MoSeTe [P-3m1], nanosheet, 4 layers by GGA-PBEsol → computed band gap 0.46 eV
Bi2InSbS6 [Cm], nanosheet, 1 layer by HSE06@PBE → computed band gap 2.03 eV